Simulation summary

## H2O/Rh(111) with 1.9 EtCp nm⁻² preadsorbed, supercell area of 1.57 nm²
rev-vdW-DF2 results
remark: this method missed its lab check on clean surfaces
adsorption energy (negative if bound): -0.44 eV

## F(ads) as an atomic adsorbate on Al-terminated NiAl(100)
r2SCAN+rVV10//rev-vdW-DF2 results
remark: the same calculation in rev-vdW-DF2 missed its lab check
adsorption energy (negative if bound): -5.97 eV
formation energy (against HF(g) and H2(g)): -2.29 eV

## CH4 adsorbed on the Ir(100) surface
rev-vdW-DF2 results
remark: this method missed its lab check
adsorption energy (negative if bound): -0.14 eV

## H2 adsorbate on Ru(10-15) predosed with 1.2 p-cymene per square nanometre, 1.69 nm² cell, cymene: p-cymene
RPBE//rev-vdW-DF2 results
remark: the same calculation in rev-vdW-DF2 missed its lab check on clean surfaces; an adsorbed state may be short-lived; it may split as it lands
adsorption energy (negative if bound): -0.44 eV

## C6H6-precovered Mo(321) (1.2 C6H6 per nm²) with adsorbed H2O, supercell area of 1.67 nm²
optB88-vdW//rev-vdW-DF2 results
remark: the same calculation in rev-vdW-DF2 missed its lab check on clean surfaces
adsorption energy (negative if bound): -0.93 eV